Simulation summary

crystal	symmetry	system	theory	remark	result
carborundum (SiC)	P6_3mc, no. 186	Zr substituting for Si at the (0001) stacking fault, (4,1) in Zhdanov notation,, 4H polytype, Zhdanov numbers counted towards the Si face, charge 0	r2SCAN (VASP)	-	relaxation volume Ω_rel in the bulk-like region distant from the fault 10.8 Å^3
diamond cubic Si	Fd-3m	Bi on Si's site, in its lowest form at each charge	DD-r2SCAN	-	V_rel (q = 0) 13.6 Å^3; dE_f/dε for biaxial strain in the (001) plane, tension positive, q = 0 -106 meV/%; slope of defect formation energy vs. axial tensile strain, uniaxial stress in the [110] direction, q = 0 -50 meV/%
monoclinic hafnium(IV) oxide	-	Sn replacing Hf, in its lowest form at each charge	HSE06	not checked against measurements	ΔV_rel (q = +1, E_F = E_V) 1.0 Å^3; relaxation volume in charge state +1 with the Fermi level at the conduction band minimum 1.1 Å^3